Computed values

An unsupported (11-20) film with a thickness of 0.42 nm, made of trigonal Pd2Al3 in P-3m1 (2 atomic layers, 300 K, current along [1-100]) was studied in r2SCAN meta-GGA (remark: not checked against measurements), where its ballistic Landauer conductance per width equals 5.45 G₀/nm, its ballistic conductance per unit area equals 1.00 ×10¹⁵ S/m², its ballistic conductance per unit area relative to bulk equals 1.83 and its conductivity normalised by its bulk value at the same constant τ equals 1.12. Within r²SCAN+rVV10, a surface O atom (bonded to Si, and to Al of the adsorbate; 0.3 Å below the adsorbate-free surface's top heavy atom) beside the adsorbed product of the step O-AlMe2* + N2H4 → O-AlMe(NHNH2)* + CH4 (earlier: AlMe3 monomer binds at O-H and loses Me as CH4) on hydroxylated α-cristobalite SiO2(101) (single silanols, 4.9 OH/nm²) (coverage 0.61 per nm²) (remark: the product may have lower forms) is found to have a d_O-Si of 1.59 angstrom and a bond length between surface O and adsorbate Al of 1.73 angstrom. A Zn atom (bonded to 4 O; 2.81 Å from the defect) at an O vacancy (charge +2; the missing O was bonded to 2 In and 2 Zn; nearest metals In at 2.1 Å, Zn at 2.4 Å, In at 2.6 Å, Zn at 2.8 Å and Zn at 2.8 Å) in amorphous mixed oxide of indium, gallium and zinc in the atomic proportions 5:1:3 was studied in HSE06 on r²SCAN geometries (remark: such values missed their lab check; a learned potential made the glass; includes a lasting rearrangement of the glass), where its C_Q(⁶⁷Zn) equals 15.9 MHz. An In atom (neighbours O at 2.06, 2.07, 2.18 and 2.23 Å; H at 1.83 Å; nearest metal Zn at 3.22 Å; 1.83 Å from the defect) at an O vacancy holding one H (charge -1; as H on metal; the missing O was bonded to 3 In; nearest metals In at 1.8 Å, In at 2.0 Å, In at 3.0 Å, In at 3.5 Å and Zn at 3.5 Å) in amorphous In-Zn-O with In:Zn = 2:1 was studied in LAK on r²SCAN geometries (remark: such values missed their lab check, which had only other elements; a learned potential made the glass; it may ionize in a larger cell; metals trap two of the electrons, and in HSE06 such forms are almost never as stable as charge +1; includes a lasting rearrangement of the glass), where its C_Q (e²qQ/h) of ¹¹⁵In equals -168 MHz and its electric-field-gradient (EFG) asymmetry η equals 0.36.